According to HSE06 ΔSCF on r²SCAN geometries, the nearest metal to an H on metal at interstitial H (charge -1) in amorphous In-Zn mixed oxide with a molar In-to-Zn ratio of 2:1 (remark: not checked against measurements; a learned potential made the glass; some sites may ionize in a larger cell; some sites include a lasting rearrangement of the glass; most sites probably have a lower form) has a 1σ scatter in ΔEB(Zn 2p) over 16 sites where the atom is Zn of 0.28 eV.